DFT results

* InAlO3 (indium aluminum oxide) (R3m, no. 160), -1.5% biaxial strain in the (10-10) plane: MACE-MPA-0 (machine-learned potential) elastic strain energy 4.507 meV/atom, ⟨σ∥⟩ (tension positive) -4.363 GPa